First-principles data

Sn-doped 2H-WS2 (P63/mmc) with 4.17% of W sites substituted (7.7×10²⁰ cm⁻³), bulk layered crystal, periodic array of neutral dopants, at the undoped r2SCAN+rVV10 lattice, no spin-orbit coupling by LAK on r2SCAN+rVV10 geometries (remark: not checked against measurements; its carriers are neither clearly free nor bound) -> shift of the conduction band edge on doping (aligned at the host's cores) 0.032 eV, spectral weight kept by the conduction band edge 90 %, share of the conduction band edge on Sn 2.4 %
HfS2, P-3m1 phase, with 5.56% of S replaced by As (1.7 × 10^21 cm^-3), bulk layered crystal, periodic array of neutral dopants, at the undoped r2SCAN+rVV10 lattice, no spin-orbit coupling by TASK on r2SCAN+rVV10 geometries (remark: not checked against measurements; its carriers are neither clearly free nor bound) -> shift of the conduction band edge on doping (aligned at the host's cores) 0.041 eV, spectral weight kept by the conduction band edge 99 %, share of the conduction band edge on As 1.1 %, spin splitting of the conduction band edge (minority minus majority) 0.019 eV
AlP (F-43m) with Si replacing 3.12% of the P atoms (7.6×10²⁰ cm⁻³), periodic array of neutral dopants, at the undoped r2SCAN lattice, site symmetry -43m, no spin-orbit coupling by TASK on r2SCAN geometries (remark: not checked against measurements; another form is close in energy, and other methods may prefer it; its carriers are neither clearly free nor bound) -> shift of the conduction band edge on doping (aligned at the host's cores) 0.027 eV, spectral weight kept by the conduction band edge 100 %, share of the conduction band edge on Si 1.1 %, spin splitting of the conduction band edge (minority minus majority) 0.007 eV
Zn-doped cubic BN (F-43m) with 3.12% of the B sites substituted (2.7×10²¹ cm⁻³), periodic array of neutral dopants, at the undoped r2SCAN lattice, no spin-orbit coupling by DFT-r2SCAN (remark: not checked against measurements; its carriers are neither clearly free nor bound) -> shift of the conduction band edge on doping (aligned at the host's cores) 0.112 eV, spectral weight kept by the conduction band edge 96 %, share of the conduction band edge on Zn 4.5 %, spin splitting of the conduction band edge (minority minus majority) 0.011 eV
SiGe (F-43m) with Mg replacing 1.56% of the Si atoms (3.7×10²⁰ cm⁻³), ordered alloy, periodic array of neutral dopants, at the undoped r2SCAN lattice, no spin-orbit coupling by TASK on r2SCAN geometries (remark: not checked against measurements; its carriers are neither clearly free nor bound) -> shift of the conduction band edge on doping (aligned at the host's cores) 0.038 eV, spectral weight kept by the conduction band edge 98 %, share of the conduction band edge on Mg 0.1 %, spin splitting of the conduction band edge (minority minus majority) 0.001 eV